crystal, symmetry, system, method, remark, formation energy [eV]
NaTaN₂, "I4̄2d, No. 122", "neutral native Ta interstitial, 32-atom supercell, elemental reference states", HSE06, doubtful: it includes the strain energy of another functional's geometry, 4.10
PdCuP₂O₇, "C2, No. 5", "neutral missing O atom (site 4 of 4), 33-atom supercell, elemental reference states", vdW-DF-cx, not the ground state; doubtful: it includes the strain energy of another functional's geometry, 2.74
In₃Ga₃PAs₅, "Pm, No. 6", "neutral In on the Ga site (site 2 of 3), 24-atom supercell, elemental reference states", vdW-DF2, doubtful: it includes the strain energy of another functional's geometry, 0.85
Ti₃CrN₄, "R3̄m, No. 166", "neutral missing Ti atom (site 2 of 2), 32-atom supercell, elemental reference states", SevenNet-0 (machine-learned potential), -, 3.49
Ti2NbZn, P4/mmm, "neutral Nb vacancy, 32-atom cell, from the pure elements", r2SCAN+D3(BJ), -, 2.23
ordered Mg₀.₅Zn₀.₅S₀.₅Se₀.₅, "P6₃mc, No. 186", "neutral missing Mg atom, 32-atom supercell, elemental reference states", PBEsol, doubtful, 5.38
TiCu2Al, P63/mmc, "neutral Cu vacancy, 32-atom cell, from the pure elements", r²SCAN, -, 1.47
TaAu₄, "C2/m, No. 12", "neutral missing Au atom (site 2 of 2), Au-rich environment, 30 atoms per supercell", PET-OMAD-S (machine-learned potential), -, 1.12
NbCrNi₁₄, "P4/mmm, No. 123", "neutral missing Ni atom (site 2 of 5), 32-atom supercell, elemental reference states", r²SCAN, doubtful, 1.05
WPt₂Cu, "P4/mmm, No. 123", "neutral O in an interstitial position, 32-atom supercell, elemental reference states", r²SCAN, -, 1.30
TlMnAlF₆, "P312, No. 149", "neutral native Tl interstitial, 27-atom supercell, elemental reference states", r²SCAN, -, 2.10
ZrCo₄Au, "F4̄3m, No. 216", "neutral missing Zr atom, 24-atom supercell, elemental reference states", r2SCAN+rVV10, -, 3.88
ordered TiMoS₃.₅Te₀.₅, "P3m1, No. 156", "neutral missing S atom (site 4 of 7), 36-atom supercell, elemental reference states", r2SCAN+D3(BJ)-ATM, doubtful: it includes the strain energy of another functional's geometry, 3.51
RbNaMg2Bi2, P4mm, "neutral Na vacancy, 24-atom cell, from the pure elements", MACE-MPA-0 (machine-learned potential), -, 0.88
ordered Hf₀.₃₇₅Zr₀.₃₇₅Ti₀.₂₅N, "Cm, No. 8", "neutral missing Zr atom (site 2 of 3), 48-atom supercell, elemental reference states", PET-OMat-S (machine-learned potential), -, 2.53
Ti2AlSn, P4/mmm, "neutral Al vacancy, 32-atom cell, from the pure elements", r²SCAN, -, 1.85